Simulation summary

Task: estimate the RPBE result for a single Ru adatom on Ru(0001) with a quarter monolayer of S (remark: the same calculation in r2SCAN+rVV10 missed its lab check on metal adatoms; functionals disagree on its spin; the added element's arrangement is assumed).
Answer: adsorption energy from the free atom (negative if bound) -4.424 eV

Task: estimate the transition-state theory on optB88-vdW//r2SCAN+rVV10 result for bis(ethylcyclopentadienyl)ruthenium adsorbed on a full inhibitor layer of butanethiol (bound by BuSH + OH* → C4H9S* + H2O; 5.2 per nm²) on non-crystalline InGaZnO4 with 6.9 surface OH groups per square nanometer (cell footprint 1.16 nm², gas pressure set to 10 Pa) (remark: not checked against measurements; one patch of a glass that a learned potential made; the slab has a lower form; with estimated vibrations).
Answer: log10 of the equilibrium fractional coverage by the intact molecule, ignoring reactions (250 °C) -5.8